Calculated properties

r²SCAN+D3(BJ) run on SiAs (space group R3m), at the lattice parameters of SiP finished: B0 = 66 GPa